Calculated properties

r2SCAN predicts that Al1 K6 O3 (space group No. 2) (wavelength: 633, thickness: 10) has a mean absorption cross section per unit volume of a small sphere in water at wavelengths from 400 to 700 nm of 8.7 μm² per μm³, a mean absorption cross section per unit volume of a small sphere in water at wavelengths from 700 to 1350 nm of 54.9 μm² per μm³ and an imaginary part of the interband dielectric function averaged over 800–2500 nm of 6.2.
r2SCAN gives Ir1 P1 Te1 (space group No. 146) (temperature: 300) a phonon thermal conductivity κ_ph in the direction where it is highest, from the Boltzmann equation with r2SCAN at 300 K of 32.12 W/m·K, an isotopically pure average lattice thermal conductivity at 300 K (r2SCAN, BTE) of 33.46 W/m·K, a fractional four-phonon contribution to the inverse lifetime of heat-carrying phonons at 300 K from Boltzmann transport theory at the r2SCAN level of 4.6 %, a phonon mean free path at which the normalized cumulative κ_L reaches 0.5 (BTE with r2SCAN, T = 300 K) of 138.1 nm, a lattice contribution to the thermal conductivity along a at 300 K (Boltzmann transport, r2SCAN functional) of 30.69 W/m·K and a b-axis κ_l at T = 300 K obtained by solving the BTE with the r²SCAN functional of 30.69 W/m·K.
r2SCAN predicts that Ge1 O6 Te2 (space group No. 147) (carriers: electrons, per-atom: 0.05) has a superconducting critical temperature T_c with 0.05 added electrons per atom in r2SCAN of 12.9 K, a superconducting critical temperature T_c at an electron doping of 0.05 per atom (anisotropic theory, r2SCAN) of 13.4 K, a λ (r2SCAN, electron doping of 0.05 e/atom) of 1.21 and an α²F-weighted log-average phonon energy from r2SCAN with 0.05 excess electrons per atom of 12.1 meV.
r2SCAN gives the (210) surface plane of Ca1 La1 N2 Ni1 (space group No. 62) a surface energy of 0.7 J m-2.